Computed values

TaW3B2 (Fmm2, no. 42)
functional: DFT-r2SCAN
calculated density: 16.61 g/cm³
signed distance to the hull of all other phases (positive above): 70 meV per atom
cohesive energy of the solid: 7.74 eV/atom
total density of states (TDOS) at E_F: 0.44 per eV per atom

Cs2RhH5 (P4/mmm, no. 123)
functional: DFT-r2SCAN
calculated density: 3.86 g/cm³
cohesive energy of the solid: 2.59 eV/atom

rubidium nickel trichloride (RbNiCl3) (P6_3/mmc, no. 194)
functional: DFT-r2SCAN
calculated density: 3.34 g/cm³
signed distance to the hull of all other phases (positive above): -33 meV per atom
cohesive energy of the solid: 3.44 eV/atom

rucklidgeite (PbBi2Te4) (R-3m, no. 166)
functional: rev-vdW-DF2
calculated density: 7.81 g/cm³
signed distance to the hull of all other phases (positive above): -9 meV per atom
lab value: density 7.92 g/cm³ (trigonal)

Hf2Ni3Si8 (Amm2, no. 38)
functional: DFT-r2SCAN
calculated density: 6.78 g/cm³
signed distance to the hull of all other phases (positive above): 72 meV per atom
cohesive energy of the solid: 5.38 eV/atom
total density of states (TDOS) at E_F: 0.18 per eV per atom

stannous bromide (SnBr2) (Pnnm, no. 58)
functional: DFT-r2SCAN
calculated density: 4.33 g/cm³
signed distance to the hull of all other phases (positive above): 39 meV per atom
cohesive energy of the solid: 2.77 eV/atom
lab value: SnBr2 (Pnma): density 4.92 g/cm³, cohesive energy 2.71 eV per atom (heats of formation)

LaPdBi (P6_3mc, no. 186)
functional: DFT-r2SCAN
calculated density: 9.51 g/cm³
signed distance to the hull of all other phases (positive above): 55 meV per atom
cohesive energy of the solid: 4.49 eV/atom
total density of states (TDOS) at E_F: 0.07 per eV per atom

RbScF4 (P21/m)
functional: r2SCAN+rVV10
calculated density: 3.58 g/cm³
signed distance to the hull of all other phases (positive above): 17 meV per atom
cohesive energy of the solid: 5.36 eV/atom

K2BiAuO4 (P-1, no. 2)
functional: DFT-r2SCAN
calculated density: 5.84 g/cm³
signed distance to the hull of all other phases (positive above): 17 meV per atom
cohesive energy of the solid: 3.53 eV/atom

rubidium triborate (RbB3O5) (Cc, no. 9)
functional: DFT-r2SCAN
calculated density: 2.96 g/cm³
cohesive energy of the solid: 6.30 eV/atom

NdMnIr3B (P6/mmm, no. 191)
functional: DFT-r2SCAN
calculated density: 13.94 g/cm³
signed distance to the hull of all other phases (positive above): 22 meV per atom
total density of states (TDOS) at E_F: 0.40 per eV per atom

Cu2ZnGeS4 (P-42m)
functional: DFT-r2SCAN
calculated density: 4.21 g/cm³
cohesive energy of the solid: 3.29 eV/atom
total density of states (TDOS) at E_F: 0.58 per eV per atom
lab value: Cu2ZnGeS4 (orthorhombic, Pmn21): density 4.37 g/cm³

LiCuZnGa (F-43m)
functional: DFT-r2SCAN
calculated density: 6.58 g/cm³
cohesive energy of the solid: 2.66 eV/atom
total density of states (TDOS) at E_F: 0.214 per eV per atom

LaIrGe (I4_1md, no. 109)
functional: DFT-r2SCAN
calculated density: 9.85 g/cm³
signed distance to the hull of all other phases (positive above): 6 meV per atom
cohesive energy of the solid: 5.92 eV/atom
total density of states (TDOS) at E_F: 0.38 per eV per atom

ZnMoN2 (P6_3mc, no. 186)
functional: DFT-r2SCAN
calculated density: 7.52 g/cm³
cohesive energy of the solid: 4.59 eV/atom

Na3VCl6 (P2_1/c, no. 14)
functional: r2SCAN+rVV10
calculated density: 2.52 g/cm³
signed distance to the hull of all other phases (positive above): 5 meV per atom
cohesive energy of the solid: 3.58 eV/atom